Computed values

formula  case  theory  remark  result
CH4 adsorbed on the bare (0001) facet of Ti  molecular adsorbate, areal density 0.84 nm⁻²  rev-vdW-DF2  the same calculation in r2SCAN+rVV10 missed its lab check; the program warned about an electronic state  ΔE_ads (negative means binding) -0.20 eV
elementary step CH2CHCH2* → CH2CHCH* + H* on the Si-terminated (111) surface of CoSi2 at a preadsorbed Si coverage of 16.1 nm⁻²  1.12 nm² surface supercell  rev-vdW-DF2  this method missed its lab check on clean surfaces' barriers  transition-state energy relative to the adsorbed reactant 1.50 eV; reverse reaction barrier with respect to separately adsorbed products 1.30 eV
Mo interstitial in a-Zr2Al2O7  charge state 0, averaged over cells  r2SCAN  not checked against measurements; a learned potential made the glass  energy barrier to migrate 10 Å from the most stable site 3.86 eV
COH adsorbed on Al/Ni-terminated NiAl(110)  -  RPBE//rev-vdW-DF2  the same calculation in rev-vdW-DF2 missed its lab check  reaction energy to form it from the gases CH4, H2O and H2 2.77 eV